{"compound": "CoSb2O6", "space_group": "P-31m", "system": "121Sb Mössbauer spectrum", "method": "DFT (r2SCAN)", "Sb Mössbauer isomer shift with respect to InSb [mm/s]": 7.81, "electric quadrupole interaction parameter eQV_zz for antimony [mm/s]": -2.74, "electric field gradient Vzz at Sb [×10²¹ V/m²]": 6.26, "(Vxx − Vyy)/Vzz at the Sb site": 0.00}
{"compound": "PtBaSb", "space_group": "I4_1md", "method": "r2SCAN+rVV10", "Sb 5p electron count per atom (filled states)": 4.0, "Sb 5p-band center vs. EF (occupied states) [eV]": -2.67}
{"compound": "In3Rh2Mg4", "space_group": "C2/m", "method": "DFT (r2SCAN)", "average volume per atom [Å³ per atom]": 19.6}
{"compound": "TcCl2F2", "space_group": "Immm", "method": "r2SCAN+rVV10", "average volume per atom [Å³ per atom]": 17.3}
{"compound": "C16H10O10Zn2", "space_group": "P-1", "method": "GW (G₀W₀@r2SCAN)", "computed band gap [eV]": 4.63}
{"compound": "CuCsAsO4", "space_group": "C2/m", "method": "r2SCAN+U", "Cu quadrupolar coupling constant CQ (absolute value) [MHz]": 45.7, "maximum copper nuclear quadrupole resonance (NQR) frequency [MHz]": 23.4, "electric field gradient Vzz at As [×10²¹ V/m²]": -8.06, "(Vxx − Vyy)/Vzz at the As site": 0.62, "As quadrupolar coupling constant CQ (absolute value) [MHz]": 60.6, "maximum arsenic nuclear quadrupole resonance (NQR) frequency [MHz]": 32.2}
{"compound": "MgMoF5", "space_group": "P21/c", "method": "r2SCAN+U", "minimum magnesium–fluorine bond distance d_min [Å]": 1.92, "minimum molybdenum–fluorine bond distance d_min [Å]": 2.01}
{"compound": "GaF2", "space_group": "C2/c", "method": "r2SCAN shifted to the HSE06 gap", "direct-transition absorption onset at α = 1 × 10⁴ cm⁻¹ [eV]": 4.50, "computed energy difference ΔE (absorption onset minus band gap) [eV]": 0.83, "direct-transition absorption onset at α = 10 × 10⁴ cm⁻¹ [eV]": 5.03, "direct-transition absorption coefficient α(589 nm) [per μm]": 0.00, "ideal solar cell efficiency for a 0.5 μm thick absorber with direct absorption only [%]": 0.0}
{"compound": "C7H9NO", "space_group": "P2_1/c", "method": "r2SCAN+rVV10", "N quadrupolar coupling constant CQ (absolute value) [MHz]": 3.63, "maximum nitrogen nuclear quadrupole resonance (NQR) frequency [MHz]": 3.04}
{"compound": "NpLiNa2S4", "space_group": "P2/m", "method": "DFT (r2SCAN)", "total magnetic moment per atom [μ_B/atom]": 0.00}
{"compound": "Hg2TeI", "space_group": "Ima2", "method": "r2SCAN+rVV10", "Hg 5d contribution to N(EF) in states per eV per Hg atom": 0.002, "Te 5s contribution to N(EF) in states per eV per Te atom": 0.004, "Te 5p contribution to N(EF) in states per eV per Te atom": 0.12, "I 5p contribution to N(EF) in states per eV per I atom": 0.037}
{"compound": "Zr12HfMg3", "space_group": "P4/mmm", "method": "DFT (r2SCAN)", "average volume per atom [Å³ per atom]": 22.7}